crystal & symmetry & method & result & observed \\
\hline
Ca3RuInP4 & Pmn21 & r2SCAN & formation energy per atom -0.92 eV per atom & - \\
cadmium selenide & Fm3̄m & r2SCAN+rVV10 & formation energy per atom -0.67 eV per atom & CdSe (hexagonal, P63mc): formation enthalpy -144.8 kJ/mol (298 K) \\
Mn₂O₅V & C2/c & r2SCAN+U & formation energy per atom -2.20 eV per atom & - \\
CuInMnO₄ & P2/m & r2SCAN+U & magnetic moment 0.00 μB per atom & - \\
Sb₃Sr₃V & I4̄m2 & r2SCAN & formation energy per atom -0.85 eV per atom & - \\
Fe₄ScSi₂(010) surface & Pnnm & r2SCAN & E_surf 2.18 J/m^2 & - \\
Fe₄Mo₃O₁₄ & P4₂/mnm & r2SCAN+U & magnetic moment 0.00 μB per atom & - \\
β-lead(IV) oxide & - & r2SCAN & magnetic moment 0.00 μB per atom & - \\